Calculated properties

Sn₂GeSiO₈ (space group Imm2) by DFT (PBEsol) => polycrystalline transverse sound velocity 3.970 km/s, Debye temperature derived from elastic moduli 604.4 K